When an O atom (bonded to 3 In and 1 Zn; 3.38 Å from the defect) at an O vacancy (charge 0; the missing O was bonded to 2 Ga and 1 Zn; nearest metals Ga at 1.5 Å, Ga at 1.6 Å, Zn at 1.9 Å, Zn at 3.1 Å and Ga at 3.7 Å) in low-density amorphous InGaZnO4 (5.24 g/cm³) is calculated with HSE06 on r2SCAN geometries (remark: such values missed their lab check; a learned potential made the glass; the sign means little, as η is near 1), the quadrupole coupling C_Q of ¹⁷O is 2.74 MHz.